{"formula": "triclinic Te5S", "sg": "P1", "xc": "r2SCAN+D3(BJ)", "bulk elastic modulus [GPa]": 19}
{"formula": "SrRh2Sn2", "sg": "P4/nmm", "xc": "r2SCAN", "unit-cell edge length a [Å]": 4.546, "lattice constant c [Å]": 10.73, "D_calc [g/cm^3]": 7.953, "average distance from each atom to its closest neighbor [Å]": 2.807, "smallest interatomic separation [Å]": 2.636}
{"formula": "AgAlTe2", "sg": "I-42d", "case": "Ga substituting for Ag, 1 in 8", "xc": "PBEsol", "ΔE_sub [eV]": 1.09}
{"formula": "L12 Pt3Al", "case": "Si_Pt, dopant: Si, 16.7%", "xc": "OFR2", "mean density of states in a window of roughly ±0.4 eV centred on EF [states/eV per atom]": 0.407}
{"formula": "Ti5Ni6Al", "sg": "Immm", "xc": "PBEsol", "mean density of states in a window of roughly ±0.4 eV centred on EF [states/eV per atom]": 1.093}
{"formula": "(001)-oriented monoclinic Ca2Ir2GaAl surface", "sg": "C2/c", "case": "thickness t = 6.2 Å", "xc": "HSE06", "remark": "doubtful: it includes the strain energy of another functional's geometry", "E_surf [J m-2]": 1.15}
{"formula": "(010)-oriented orthorhombic BaCo2Ga5 surface", "sg": "Immm", "case": "thickness t = 13.7 Å", "xc": "PBEsol", "E_surf [J m-2]": 1.19}
{"formula": "1T-TiSe2", "sg": "P-3m1", "case": "As substituting for Ti, 1 in 9", "xc": "HSE06", "remark": "doubtful: it includes the strain energy of another functional's geometry", "ΔE_sub [eV]": 4.24}
{"formula": "(100)-oriented tetragonal In4GaAs4Sb surface", "sg": "I-4m2", "case": "thickness t = 8.6 Å", "xc": "sX-LDA", "E_vac − E_CBM [eV]": 4.18}
{"formula": "V4W5", "sg": "C2/m", "case": "(001) surface, 19.5 Å film", "xc": "r2SCAN+rVV10", "remark": "doubtful: it includes the strain energy of another functional's geometry", "E_surf [J m-2]": 4.16}
{"formula": "rhombohedral Hf2Nb2TiC5", "sg": "R3m", "case": "neutral V_Hf (site 2 of 2), 40-atom host supercell", "xc": "r2SCAN", "mean radial shift ⟨Δr⟩ of the defect's first neighbours (negative if inward) [Å]": 0.061, "max. displacement of host atoms [Å]": 0.074}
{"formula": "V8N", "sg": "P42/mnm", "case": "(100) surface, 4.3 Å film", "xc": "r2SCAN+rVV10", "E_surf [J m-2]": 3.23}
{"formula": "(110)-oriented cubic ZrCuGa surface", "sg": "F-43m", "case": "thickness t = 8.4 Å", "xc": "r2SCAN", "computed bandgap [eV]": 0.00}
{"formula": "WSiC2", "sg": "R3m", "xc": "r2SCAN", "unit-cell edge length a [Å]": 3.101, "lattice constant c [Å]": 16.77}
{"formula": "Ta4In", "sg": "I4/m", "case": "(001) surface, 5.2 Å film", "xc": "HSE06", "remark": "doubtful: it includes the strain energy of another functional's geometry", "E_surf [J m-2]": 2.61}
{"formula": "(111)-oriented cubic Ba6Sr2Pd surface", "sg": "Fm-3m", "case": "thickness t = 14.4 Å", "xc": "HSE06", "work function [eV]": 2.35}
{"formula": "SrPtAuSn2", "case": "(100) slab, thickness ≈ 9 Å, indices referred to the ordered cell, Ge substituted for the outermost Sn", "xc": "PBEsol", "computed bandgap [eV]": 0.00}
{"formula": "SrRuTeO6", "sg": "P312", "case": "N substituting for O, 1 in 18", "xc": "HSE06", "computed widest gap in the density of states around EF [eV]": 1.734, "computed electronic gap between occupied and empty levels [eV]": 1.734, "total spin moment per cell [μ_B]": 5, "largest local spin magnetic moment μ_spin [μ_B]": 1.331}
{"formula": "tetragonal Ti4IrRh", "sg": "P4/mmm", "xc": "PBEsol", "mean density of states in a window of roughly ±0.2 eV centred on EF [states/eV per atom]": 0.420, "arithmetic mean of the Voigt and Reuss shear moduli [GPa]": 98.31, "Hill-averaged Young's modulus [GPa]": 250.9, "stiffness matrix element C11 [GPa]": 317.8, "stiffness matrix element C12 [GPa]": 126.2, "stiffness matrix element C13 [GPa]": 133.8}
{"formula": "tetragonal CsLiMnTe2", "sg": "I-4m2", "case": "Cr_Mn, substituted fraction x = 1/5", "xc": "HSE06", "remark": "not the ground state; doubtful", "computed widest gap in the density of states around EF [eV]": 1.273}
{"formula": "α-ThSi2-type LaGe2", "sg": "I41/amd", "case": "Si substituting for Ge, 1 in 20", "xc": "LDA", "remark": "doubtful: it includes the strain energy of another functional's geometry", "ΔE_sub [eV]": 0.13}
{"formula": "InGa3N2As2", "sg": "P3m1", "case": "(11-20) surface, 5.4 Å film", "xc": "HSE03", "valence band maximum below the vacuum level [eV]": 5.36}
{"formula": "BaMgAu", "sg": "P31m", "case": "neutral Mg interstitial, 27-atom cell, from the pure elements", "xc": "r2SCAN", "E_f [eV]": 1.34}
{"formula": "Ti2GaN", "sg": "P63/mmc", "case": "Co substituting for Ga, 1 in 8", "xc": "PET-OMat-S (machine-learned potential)", "ΔE_sub [eV]": 1.33}
{"formula": "orthorhombic Ga2Al2P3As", "sg": "Cmm2", "case": "neutral Al_As, 32-atom host supercell", "xc": "r2SCAN", "total spin moment per cell [μ_B]": 2, "largest local spin magnetic moment μ_spin [μ_B]": 0.291}
{"formula": "monoclinic HfNb2Te6", "sg": "C2/m", "case": "ultrathin sheet, 2-layer-thick film", "xc": "r2SCAN+rVV10", "mean density of states in a window of roughly ±0.2 eV centred on EF [states/eV per atom]": 0.606}
{"formula": "(110)-oriented monoclinic MgAg8Sn2 surface", "sg": "C2/m", "case": "thickness t = 11.8 Å", "xc": "HSE12s", "work function [eV]": 4.16}
{"formula": "triclinic Ta2W2S7Te", "sg": "P1", "case": "Sc_Ta (4-fold site), substituted fraction x = 1/4", "xc": "LDA", "mean density of states in a window of roughly ±0.4 eV centred on EF [states/eV per atom]": 0.466}
{"formula": "FePd2O6", "case": "Ni_Pd in a sheet, substituted fraction x = 1/8", "xc": "PBEsol+SOC", "work function [eV]": 6.97}
{"formula": "(110)-oriented tetragonal TaAu2Cu surface", "sg": "P4mm", "case": "thickness t = 8.1 Å", "xc": "r2SCAN+SOC", "computed bandgap [eV]": 0.00}
{"formula": "monoclinic W3Mo2S10", "sg": "Cm", "xc": "PET-OMAD-S+D3(BJ) (machine-learned potential)", "arithmetic mean of the Voigt and Reuss shear moduli [GPa]": 55.11, "Hill-averaged Young's modulus [GPa]": 135.4, "Poisson's ratio (Hill)": 0.229}
{"formula": "tetragonal Pd3PtZnCd", "sg": "I4/mmm", "xc": "r2SCAN", "D_calc [g/cm^3]": 12.52, "average distance from each atom to its closest neighbor [Å]": 2.717, "unit-cell edge length a [Å]": 4.073, "lattice constant c [Å]": 22.13, "average distance from Zn to its 12 nearest neighbors [Å]": 2.777, "average distance from Cd to its 12 nearest neighbors [Å]": 2.777}